Simulation summary

Within HISS, the Si_Hf defect near the orthorhombic Hf0.5Zr0.5O2(100)/amorphous SiO2 interface (4.5 Å into orthorhombic Hf0.5Zr0.5O2 from interface 1, site bonded to 7 O) (remark: one site in one model; a metastable level in HSE06; the same calculation in HSE06 missed its lab check) is found to have a thermodynamic transition level (0/-1) with respect to the valence band maximum of orthorhombic Hf0.5Zr0.5O2 of 5.89 eV and a thermodynamic transition level (-1/-2) with respect to the valence band maximum of orthorhombic Hf0.5Zr0.5O2 of 5.73 eV.